r²SCAN+D3(BJ) run on Sn3S5Se [P31m, no. 157], isolated sheet, 1 layer (remark: doubtful) finished: EA = 5.08 eV
PET-MAD-S 1.6 (machine-learned potential) run on LaBaS2F [P4/nmm, no. 129] finished: C44 = 12.95 GPa, isotropic Poisson ratio (VRH) = 0.323
DFT-r2SCAN run on Cu5In [Cmmm], Zn substituting for Cu (site 1 of 3), 1 in 30 finished: substitution energy E_sub = 0.00 eV
PET-OMAD-S (machine-learned potential) run on SnPt2SrAs [P21/m, no. 11] finished: ΔEf = -0.77 eV atom⁻¹